Computed values

Within r2SCAN ΔSCF on r2SCAN+rVV10 geometries, an N atom (in a molecule with no bond to the surface; bonded to 2 C and Hf; one of 3 alike) of intact adsorbed HfCp(NMe2)3 on β-Si3N4 (0001) with surface densities of 6.0 nm⁻² for NH2 and 6.0 nm⁻² for NH (θ = 0.67 nm⁻²) (remark: not checked against measurements) is found to have a core-level N 1s binding-energy shift (relative to N bonded to 2 C and Hf in gaseous HfCp(NMe2)3, a mean over 3 such atoms) of -0.69 eV, an initial-state part of the N 1s shift (relative to N bonded to 2 C and Hf in gaseous HfCp(NMe2)3, a mean over 3 such atoms) of 0.01 eV and a final-state (screening) part of the N 1s shift (relative to N bonded to 2 C and Hf in gaseous HfCp(NMe2)3, a mean over 3 such atoms) of -0.70 eV.